Task: estimate the r2SCAN meta-GGA result for triclinic platinum pyrophosphate (PtP2O7) in P-1.
Answer: nearest neighbours (P–O) 1.52 Å and nearest neighbours (Pt–O) 1.98 Å

Task: estimate the r2SCAN+rVV10 result for monoclinic Rb3Sm2ErTe6 in C2/m.
Answer: nearest neighbours (Er–Te) 3.08 Å, nearest neighbours (Sm–Te) 3.14 Å and nearest neighbours (Rb–Te) 3.60 Å

Task: estimate the r2SCAN meta-GGA result for monoclinic Nd2B8O15 in P2/c.
Answer: nearest neighbours (B–O) 1.41 Å and nearest neighbours (Nd–O) 2.31 Å

Task: estimate the r2SCAN meta-GGA result for orthorhombic Pb3UO6 in Pnma.
Answer: nearest neighbours (U–O) 2.01 Å and nearest neighbours (Pb–O) 2.23 Å

Q: What does r2SCAN+rVV10 give for triclinic C18H16BrS8 in P-1?
A: The nearest neighbours (C–H) is 1.09 Å, the nearest neighbours (C–C) is 1.34 Å, the nearest neighbours (C–S) is 1.72 Å and the nearest neighbours (H–Br) is 2.47 Å.

Q: What does r2SCAN+U give for PbInNpBr6 in P-31c?
A: The nearest neighbours (Np–Br) is 2.92 Å, the nearest neighbours (Pb–Br) is 3.03 Å and the nearest neighbours (In–Br) is 3.31 Å.

Q: What does r2SCAN+rVV10 give for monoclinic LiPu2Cl6 in P21/c?
A: The nearest neighbours (Li–Cl) is 2.43 Å and the nearest neighbours (Pu–Cl) is 2.82 Å.

Q: What does r2SCAN meta-GGA give for rhombohedral Sc4Pd2Zn in R-3m?
A: The nearest neighbours (Sc–Pd) is 2.78 Å and the nearest neighbours (Sc–Zn) is 2.87 Å.

Q: What does r2SCAN meta-GGA give for monoclinic YMoB3 in P21/m?
A: The nearest neighbours (B–B) is 1.78 Å, the nearest neighbours (Mo–B) is 2.29 Å and the nearest neighbours (Y–B) is 2.63 Å.

Q: What does r2SCAN meta-GGA give for orthorhombic Ba4Nb4O11 in Cmmm?
A: The nearest neighbours (Nb–O) is 2.04 Å and the nearest neighbours (Ba–O) is 2.89 Å.

Q: What does r2SCAN meta-GGA give for orthorhombic LaRuC2 in Cmcm?
A: The nearest neighbours (C–C) is 1.36 Å, the nearest neighbours (Ru–C) is 2.15 Å and the nearest neighbours (La–C) is 2.66 Å.

Q: What does r2SCAN meta-GGA give for monoclinic Sr5PtAu in P21/m?
A: The nearest neighbours (Sr–Pt) is 3.05 Å and the nearest neighbours (Sr–Au) is 3.16 Å.

Q: What does r2SCAN meta-GGA give for cubic Rh2CuSb in Fm-3m?
A: The nearest neighbours (Rh–Cu) is 2.67 Å and the nearest neighbours (Rh–Sb) is 2.67 Å.

Q: What does r2SCAN meta-GGA give for tetragonal Ta4Ru5In in P4/mmm?
A: The nearest neighbours (Ta–Ru) is 2.68 Å and the nearest neighbours (Ru–In) is 2.83 Å.

Task: estimate the r2SCAN+rVV10 result for orthorhombic C8H2N10O9 in Fdd2.
Answer: nearest neighbours (C–H) 1.08 Å, nearest neighbours (O–N) 1.19 Å, nearest neighbours (C–N) 1.30 Å, nearest neighbours (N–N) 1.34 Å and nearest neighbours (C–O) 1.35 Å

Task: estimate the r2SCAN meta-GGA result for tetragonal FePd6Bi in P4/mmm.
Answer: nearest neighbours (Fe–Pd) 2.71 Å, nearest neighbours (Pd–Pd) 2.71 Å and nearest neighbours (Pd–Bi) 2.82 Å